MnPd4Cu4 [I4/mmm] by PBEsol -> average DOS within approximately ±0.4 eV of the Fermi level 0.489 states/eV per atom, spin polarization near E_F 4.39 %, highest spin moment of any atom 3.681 Bohr magnetons
MnPtF6 [R-3], (10-10) surface, 6.0 Å film by r²SCAN (remark: not the ground state) -> electron affinity 7.99 eV
BeTe [F-43m], Pt substituting for Be, 1 in 16 by r²SCAN -> cell spin magnetic moment 1.999 Bohr magnetons, highest spin moment of any atom 0.628 Bohr magnetons
ordered Hf0.8Zr0.2S1.6Te0.4 [No. 156], neutral Zr(Hf) (site 4 of 4), 45-atom cell by r2SCAN+D3(BJ) -> average nearest-neighbor outward relaxation at the defect site 0.031 Å, maximum change in position of a host atom 0.032 Å